First-principles data

Task: estimate the r2SCAN result for Ti2V2WCd3 (P4/mmm, No. 123).
Answer: shear modulus G 33 GPa and Young modulus 90 GPa

Task: estimate the r2SCAN+U+rVV10 result for CuSi2O5 (P21/c).
Answer: shear modulus G 50 GPa and Young modulus 125 GPa

Q: What does r2SCAN give for InTaO3 (Fd-3m, No. 227)?
A: The shear modulus G is 84 GPa and the Young modulus is 210 GPa.

Q: What does r2SCAN give for Cs2SrF4 (I4/mmm, No. 139)?
A: The shear modulus G is 14 GPa and the Young modulus is 37 GPa.